one added water molecule (whole or as two hydroxyls) in amorphous InGaZnO4 (cooled at 270 K/ps), at a site beside a void where it rests at charge 0 as two hydroxyls, with O bonded to Ga at 1.85 Å, In at 2.09 Å, and O bonded to Zn at 1.96 Å, Zn at 2.01 Å, Zn at 2.15 Å by r2SCAN (remark: a learned potential made the glass; not checked against measurements, and a related check on crystals missed; one site in one model) -> energy of the dissociated state (two OH groups) relative to the molecular state -1.24 eV